First-principles data

r²SCAN+rVV10//rev-vdW-DF2 gives the reaction Ti(CH3NCH2)(N(CH3)2)3* → Ti(N(CH3)2)3* + CH3NCH2* on Si/Ti-terminated C54-TiSi2(131) (axes a < b < c) (remark: the same calculation in rev-vdW-DF2 missed its lab check) an activation barrier from the adsorbed reactant of 0.30 eV. LC-ωPBE-D3(BJ)/SMD//B3LYP-D4 gives aqueous Si-B bond cleavage of SiF$_3$-BH$_3$⁻ (boron-doped silicon cluster model) by OH⁻ (3 further explicit waters, etchant at 1 mol/L, associative path) (remark: this method missed its lab check; the change with temperature is unreliable; continuum solvation is poor at so high a charge) a log10 of the Eyring rate per bond in s⁻¹ (80 °C, 1 mol/L of etchant) of -5.7. r2SCAN predicts that an O atom (bonded to 1 In, 1 Ga and 2 Zn; 3.39 Å from the defect) at an O vacancy holding two H (charge +2; as one H on metal and a hydroxyl; the missing O was bonded to 1 Ga and 3 Zn; nearest metals Zn at 1.9 Å, Zn at 2.0 Å, Zn at 2.3 Å, Ga at 3.1 Å and Zn at 3.4 Å) in amorphous mixed oxide of indium, gallium and zinc in the atomic proportions 2:1:3 (remark: not checked against measurements; a learned potential made the glass; without the cell's charged background, about 0.2 eV higher per unit of positive charge; with the core hole its sign may differ) has an initial-state O 1s binding-energy shift (relative to its element's mean in the defect-free film) of 0.85 eV and an initial-state O 1s binding-energy shift (relative to the same atom without the defect) of 0.12 eV. HSE06 gives an interstitial H atom near the interface of a SiO$_2$ layer on Si(001) (0.4 Å into the amorphous SiO2 from interface 1, bonded to 1 O at charge +1, bonded to 1 Si at charge -1) (remark: one site in one model; a metastable level; its rebonding leaves an atom further out short of a bond; this method missed its lab check; includes rebonding) a vertical level above valence band of Si (charge 0 to -1) of 1.37 eV, a relaxation energy after the vertical transition (charge 0 to -1) of 0.66 eV and a mass-weighted displacement ΔQ between the charge states (0/-1) of 6.6 amu^½ Å. r²SCAN molecular dynamics gives one impact of a neutral 15 eV Ar atom on amorphous Al$_2$O$_3$ bearing F, in a rearranged configuration (incident along the normal, aimed at a point 0.1 Å from the highest Al atom, on a line that passes 0.84 Å from F 1.3 Å above the top and 0.10 Å from Al at the top, slab at 0 K, depths below the host's highest atom, negative above it) (remark: one trajectory, not a mean; a learned potential made the glass) a depth of the projectile (at 1.3 fs) of -4.46 Å, a depth of the projectile (at 8.9 fs) of -3.81 Å, a depth of the projectile (at 16.7 fs) of -3.16 Å, a depth of the projectile (at 23.5 fs) of -2.66 Å, a depth of the projectile (at 25.5 fs) of -2.53 Å and a depth of the projectile (at 37.2 fs) of -1.96 Å. r²SCAN+rVV10 gives a loss peak (mostly the O-H stretch of hydrogen-bonded OH bonded to Si; the lower in wavenumber of 2 such) in the infrared difference spectrum (after less before, reacting groups only, field normal to the surface, 20 cm-1 line width) of the step O-Mo(NMe2)3* → O-MoH(NMe2)2* + MeN=CH2 (earlier: Mo(NMe2)4 binds at O-H and loses NMe2 as HNMe2) on hydroxylated α-cristobalite SiO$_2$(101) (single silanols, 4.9 OH/nm²) (1.6 nm² cell) (remark: not checked against measurements; the product may have lower forms) an infrared intensity lost (per cell, as that of one line of the same height) of 440 km/mol. RPBE ΔSCF on r²SCAN+rVV10 geometries gives a surface Pt atom (bonded to 9 Pt, and to O of the adsorbate; 0.1 Å above the adsorbate-free surface's top heavy atom; one of 3 alike) beside reacted N2O (split into N2 (on Pt) and O (on Pt)) on bare Pt(111) (coverage 0.94 per nm²) (remark: other products may be lower) a core-level Pt 4f7/2 binding energy (from the Fermi level, calibrated to one measured line) of 71.15 eV and a core-level Pt 4f7/2 binding-energy shift (relative to the substrate's own line) of 0.09 eV. r²SCAN+rVV10 gives polar orthorhombic Hf$_{0.5}$Zr$_{0.5}$O$_2$ (space group Pca2_1) with 6.25% of the cations replaced by La and 6.25% by Ta (clamped to the polar phase's (001) plane at +2% biaxial strain, in its own lowest orientation, one quasi-random Hf14Zr14La2Ta2O64 cell) a volume per cation site of 34.95 Å³ and a mean in-plane stress (positive if tensile) of 5.8 GPa. r2SCAN gives the $\mathrm{W_{Hf}}$-$\mathrm{Mg_{Hf}}$ associate in ordered Hf$_{0.5}$Zr$_{0.5}$O$_2$ (Pc, No. 7) (an ordered alloy, in its lowest form at each charge) (remark: not checked against measurements) a relaxation volume (charge 0) of -3.2 Å³, a slope of the formation energy with tensile biaxial strain in the (001) plane (charge 0) of 57 meV/% and a slope of the formation energy with tensile strain under uniaxial stress along [100] (charge 0) of 5 meV/%. RPBE on rescaled r²SCAN geometries predicts that an additional B atom in a-TiN (mean over cells, without zero-point energy) (remark: not checked against measurements; the glass itself settled at a site, which makes this unsure; a most stable site has a host atom moved to another place, and a lower one may have been missed; an unconverged hop may be higher; for H in metallic glasses such barriers are mostly above the measured ones; a learned potential made the glass) has an activation energy of diffusion of 2.32 eV. r²SCAN+rVV10 predicts that the reaction 1/2 F2(g) → F(surface) on ruthenium (10$\bar{1}$0) surface, bare before adsorption, with 13.1 × 10¹⁴ F atoms/cm² adsorbed (0.92 nm² cell) (remark: this method missed its lab check; r2SCAN+rVV10's magnetism here may be an artefact) has a mean reaction energy (from zero up to this coverage) of -3.25 eV and a mean reaction energy (from 8.7 per nm² up to this coverage) of -2.97 eV. transition-state theory on r²SCAN+rVV10 gives the reaction SiCl4(g) → SiCl3* + Cl* (dissociative adsorption; SiCl3 goes to the Si rest atom and Cl to the Si adatom) at an adatom and the nearest rest atom (bare Si and bare Si) on clean Si(111)-(2×2) adatom reconstruction (1.54 nm² cell) (remark: this method missed its lab check on barriers; the saddle may be that of another motion) a log10 of the rate of crossing the barrier in s⁻¹ (from the gas at 1 Torr, per free site, 400 °C) of 1.8, a log10 of the rate of crossing the barrier in s⁻¹ (from the gas at 1 Torr, per free site, 600 °C) of 1.8, a log10 of the rate of crossing the barrier in s⁻¹ (from the gas at 1 Torr, per free site, 800 °C) of 1.8, a log10 of the rate of crossing the barrier in s⁻¹ (from the gas at 1 Torr, per free site, 1000 °C) of 1.8, a log10 of the rate constant of crossing the barrier in s⁻¹ (from the adsorbed state, 400 °C) of 9.1 and a log10 of the rate constant of crossing the barrier in s⁻¹ (from the adsorbed state, 600 °C) of 9.7. HSE06 ΔSCF predicts that an O atom (bonded to 1 H at 0.99 Å, 1 Ga at 1.91 Å and 1 Zn at 1.98 Å; bonded to the added H; 1.5 Å into the amorphous InGaZnO4 from the interface) at Fe on Ga's site with added H (charge +1; spin moment 5 μB; 1.6 Å into the amorphous InGaZnO4 from the interface) in a stack of a-Al$_2$O$_3$/a-InGaZnO$_4$ stack (remark: atoms' shifts narrowly missed their lab check; one small model of the interface; the mean of any spin-split line) has a core-level O 1s binding-energy shift (relative to the same atom without the defect) of 2.48 eV. r2SCAN gives an ordered alloy formed by replacing 1 out of every 8 As atoms with Sb in AsGa (F$\bar{4}$3m, No. 216) (neutral Ga8As7Sb cell of symmetry F-43m, in tension along [111], other stresses relaxed) a transverse strain (along [1-10], at 1% tensile strain) of -0.2 %, a transverse strain (along [1-10], at 2.5% tensile strain) of -0.4 %, a transverse strain (along [1-10], at 5% tensile strain) of -0.7 %, a transverse strain (along [1-10], at 7.5% tensile strain) of -1.0 %, a transverse strain (along [1-10], at 10% tensile strain) of -1.2 % and a transverse strain (along [1-10], at 12.5% tensile strain) of -1.3 %. HSE06 gives the point defect $\mathrm{Ca_{Bi}}$ in BiSbTe$_3$ (P2/m, No. 10) (an ordered alloy) a distance from the Ca atom to its nearest neighbour, Te (charge -1) of 3.14 Å and a displacement of the Ca atom from the lattice site (charge -1) of 0.10 Å. HSE06 predicts that a Si atom (bonded to 1 O at 1.64 Å and 2 Si at 2.32 Å; 0.0 Å from the defect's centre; 0.6 Å into the Si from the Si/SiO2 interface at the channel's upper face) at a Si dangling bond (backed by two Si and one O) (charge 0; spin moment 1 μB; 0.6 Å into the Si from the Si/SiO2 interface at the channel's upper face) in a stack of Al$_2$O$_3$/SiO$_2$ (IL)/Si(001) (remark: one small model of the interface) has an intrinsic-atomic-orbital (IAO) charge of Si (ground state) of 0.53 e. r2SCAN gives a substrate-free layer, 1.62 nm thick, parallel to the (10$\bar{1}$0) plane of NbSi$_2$ (P6$_2$22, No. 180) (23 atomic layers, both faces Si-terminated and cut 0.66 Å above the next Si layer, 300 K, current along [0001]) (remark: not checked against measurements) a ballistic conductance per width of 5.73 G₀/nm, a ballistic conductance per cross-sectional area of 0.275 ×10¹⁵ S/m², a ratio to the bulk's ballistic conductance per area of 0.812 and a ratio to the bulk's conductivity (at the same constant relaxation time) of 0.305. HSE06 ΔSCF on r²SCAN+rVV10 geometries predicts that a surface Zr atom (bonded to 6 O, and to N of the adsorbate; 1.0 Å below the adsorbate-free surface's top heavy atom) beside the adsorbed product of the step O-H* + O-Hf(NEtMe)3* → (O)2Hf(NEtMe)2* + HNEtMe (earlier: Hf(NEtMe)4 binds at O-H and loses NEtMe as HNEtMe) on hydroxylated monoclinic ZrO2(001), with 7.5 bridging OH per nm² (coverage 0.93 per nm²) (remark: its lab check passed, but had no case like this; the product may have lower forms; less sure for a transition metal in a compound) has a core-level Zr 3d5/2 binding-energy shift (relative to the substrate's own line) of -0.07 eV. r²SCAN ΔSCF predicts that an O atom (of a hydroxyl; neighbours In at 2.16 Å (which has 6 O), In at 2.22 Å (5 O), In at 2.46 Å (6 O); H at 0.970 Å; 0.97 Å from the defect) at interstitial H (charge +1; as a hydroxyl; nearest metals In at 2.5 Å, In at 2.6 Å, In at 2.6 Å, In at 2.8 Å and In at 3.1 Å) in amorphous mixed oxide of indium, gallium and zinc in the atomic proportions 10:1:1 (remark: a learned potential made the glass; includes a lasting rearrangement of the glass; without the cell's charged background, about 0.2 eV higher per unit of positive charge) has a core-level O 1s binding-energy shift (relative to its element's mean in the defect-free film) of 1.60 eV. r2SCAN predicts that an O atom (bonded to 4 In; 3.81 Å from the defect) at an O vacancy (charge +2; the missing O was bonded to 1 In, 2 Ga and 1 Zn; nearest metals Zn at 2.2 Å, Ga at 2.3 Å, Ga at 2.4 Å, In at 2.5 Å and Zn at 3.4 Å) in amorphous mixed oxide of indium, gallium and zinc in the atomic proportions 3:1:2 (remark: not checked against measurements; a learned potential made the glass; without the cell's charged background, about 0.2 eV higher per unit of positive charge; with the core hole its sign may differ) has an initial-state O 1s binding-energy shift (relative to its element's mean in the defect-free film) of 0.38 eV and an initial-state O 1s binding-energy shift (relative to the same atom without the defect) of -0.02 eV. r²SCAN-D4//ωB97X-D3(BJ) gives the ligand-exchange pathway from Ti(CH$_3$)$_2$Br$_2$ + Al(CH$_3$)$_3$ to Ti(CH$_3$)$_3$Br + Al(CH$_3$)$_2$Br in the gas phase (remark: not checked against measurements) a reaction enthalpy at 298 K of 22.1 kJ/mol. ωB97M-V/C-PCM//B3LYP-D4 predicts that the aqueous cleavage of the Si-C bond of SiF3-CH2F (a cluster model of a low-k film, as made or after a plasma) by F⁻ (3 further explicit waters, etchant at 1 mol/L, associative path) (remark: this method missed its lab check) has a Gibbs energy barrier at 25 °C (largest rise from the reactants or any minimum reached first) of 114.7 kJ/mol and a log10 of the Eyring rate per bond in s⁻¹ (25 °C, 1 mol/L of etchant) of -7.3. PBE0-D3(BJ)//ωB97X-D3(BJ) predicts that the gas-phase reaction Nb(CH(CH3)2)Cl$_4$ → NbCl$_4$ + CH(CH3)2 (remark: not checked against measurements) has a bond dissociation energy at 0 K of 1.35 eV. HSE06 predicts that O-site C near the a-HfO$_2$/a-In$_2$O$_3$ interface (2.3 Å into the amorphous In2O3 from interface 1) (remark: one site in one model; one charge is only metastable; includes a wider rearrangement of the stack; an unsure charge correction; this method missed its lab check) has a transition level above valence band of amorphous In2O3 (+6/+4) of 3.52 eV.